Calculated properties

monoclinic Na$_{3}$Pm$_{2}$HoSe$_{6}$ (C2/m); r2SCAN+rVV10 (remark: 4f levels left out); calculated smallest direct gap 2.51 eV
trigonal HfTi$_{2}$Se$_{6}$ (P$\bar{3}$1m); DFT-HSE06; calculated smallest direct gap 0.96 eV; calculated band gap including spin-orbit coupling 0.16 eV; calculated lowest direct bandgap including spin-orbit interaction 0.75 eV